First-principles data

crystal & case & theory & remark & C 1s XPS binding energy referred to the vacuum level of the surface before adsorption and calibrated to a single measured peak [eV] \\
\hline
amorphous SiO2 with 4.1 Si-CH3 per nm² & C atom (bonded to 3 H and Al; one of 3 alike) of intact adsorbed AlMe3, coverage 0.69 per nm² & r²SCAN ΔSCF on r²SCAN+rVV10 geometries & its lab check passed, but had no case like this; one small patch, and a learned potential made the glass; at best metastable, as a reacted form is lower & 287.61 \\